Computed values

formula & symmetry & method & remark & result \\
\hline
Bi2CaSrLi2 & P-3m1, #164 & r2SCAN meta-GGA & - & hole conductivity effective mass (directional harmonic mean) 0.147 m0 \\
BiHgBaRb & F-43m, #216 & MN15-L & - & hole conductivity effective mass (directional harmonic mean) 0.393 m0 \\
LaCsSeTe & R3m, #160 & DFT-LDA & - & hole conductivity effective mass (directional harmonic mean) 0.563 m0 \\
AgRhS2 & R3m & SOGGA & - & hole conductivity effective mass (directional harmonic mean) 1.659 m0; G_VRH 32.00 GPa; Young's modulus (Voigt–Reuss–Hill average) 87.65 GPa; ΔE (vs. R-3m phase) 26.72 meV atom⁻¹; isotropic Poisson ratio (VRH) 0.369 \\
AlMg2NaS4 & I-42m, #121 & LMBJ & doubtful & hole conductivity effective mass (directional harmonic mean) 2.598 m0 \\
calcium silicofluoride (CaSiF6) & Fm-3m, #225 & HSE06 hybrid DFT & doubtful & hole conductivity effective mass (directional harmonic mean) 4.766 m0 \\
Sr3BaC8 & C2, #5 & optB88-vdW & doubtful & hole conductivity effective mass (directional harmonic mean) 3.767 m0 \\
AgNa2AsO4 & I-4, #82 & r2SCAN+D3(BJ) & - & hole conductivity effective mass (directional harmonic mean) 2.464 m0 \\
sodium zinc antimonide (NaZnSb) & P6_3/mmc, #194 & DFT (PBEsol) & - & hole conductivity effective mass (directional harmonic mean) 0.108 m0; G_VRH 19.92 GPa; Young's modulus (Voigt–Reuss–Hill average) 49.18 GPa; elastic constant C11 110.0 GPa; elastic constant C12 38.86 GPa \\
SrCs2F4 & I4/mmm, #139 & DFT (PBEsol) & doubtful & hole conductivity effective mass (directional harmonic mean) 3.726 m0 \\
NaSr2SbO & P4/mmm & DFT-LDA & - & hole conductivity effective mass (directional harmonic mean) 0.124 m0 \\
Cs3H2F & P-3m1 & DFT (PBEsol) & - & hole conductivity effective mass (directional harmonic mean) 1.413 m0; G_VRH 8.45 GPa; Young's modulus (Voigt–Reuss–Hill average) 21.08 GPa; elastic constant C11 24.35 GPa; elastic constant C12 7.54 GPa \\
K3Ag3Sb2 & R-3m & r2SCAN+SOC & - & hole conductivity effective mass (directional harmonic mean) 0.586 m0 \\
V4IBr7 & P3m1, #156 & rVV10 & not the ground state & hole conductivity effective mass (directional harmonic mean) 2.681 m0; G_VRH 13.40 GPa; Young's modulus (Voigt–Reuss–Hill average) 34.24 GPa; highest Γ-point phonon frequency of the simulation cell 239.9 1/cm; maximum local spin moment 2.689 Bohr magnetons; mixing enthalpy with respect to P-3m1 VI2 and P-3m1 VBr2 6.285 meV atom⁻¹ \\
RuOsCaO6 & P312, #149 & r2SCAN meta-GGA & doubtful & hole conductivity effective mass (directional harmonic mean) 0.953 m0; maximum local spin moment 1.488 Bohr magnetons \\
SnCaO2 & Pmmn, #59 & r2SCAN meta-GGA & - & hole conductivity effective mass (directional harmonic mean) 0.750 m0 \\
Fr2Rb2CuAg3Te4 & Cm & r2SCAN meta-GGA & - & hole conductivity effective mass (directional harmonic mean) 0.183 m0; highest Γ-point phonon frequency of the simulation cell 155.9 1/cm; mixing enthalpy with respect to P-3m1 FrRbAg2Te2 and P-3m1 FrRbCu2Te2 10.03 meV atom⁻¹ \\
NbTaGa2O8 & P2, #3 & AM05 & doubtful & hole conductivity effective mass (directional harmonic mean) 2.078 m0 \\
BeCdHgTe3 & P3m1 & r2SCAN meta-GGA & - & hole conductivity effective mass (directional harmonic mean) 0.189 m0 \\
SrSbO3 & R-3 & DFT (PBEsol) & - & hole conductivity effective mass (directional harmonic mean) 0.921 m0; highest Γ-point phonon frequency of the simulation cell 591.0 1/cm \\
Zn5S4Te & I-4m2, #119 & r2SCAN+D3(BJ) & - & hole conductivity effective mass (directional harmonic mean) 0.471 m0 \\
magnesium tellurite molybdate (MgMoTeO6) & P312, #149 & mBEEF & - & hole conductivity effective mass (directional harmonic mean) 1.398 m0 \\
SrAg2SiS4 & I222 & DFT (PBEsol) & - & hole conductivity effective mass (directional harmonic mean) 0.373 m0; G_VRH 19.36 GPa; Young's modulus (Voigt–Reuss–Hill average) 51.93 GPa; isotropic Poisson ratio (VRH) 0.341; longitudinal wave velocity of the polycrystalline aggregate 4.220 km s⁻¹ \\
LaCaAsS & R3m, #160 & DFT (PBEsol) & - & hole conductivity effective mass (directional harmonic mean) 0.530 m0; G_VRH 37.25 GPa; Young's modulus (Voigt–Reuss–Hill average) 92.71 GPa; elastic constant C11 112.1 GPa; elastic constant C12 34.80 GPa \\